DFT results

With rev-vdW-DF2, we obtain for CH2C* → CH2* + C* on the Si-terminated C49-TiSi2(021) surface (a < c < b) (remark: not checked against measurements) a reaction energy (each species adsorbed separately) of -0.32 eV.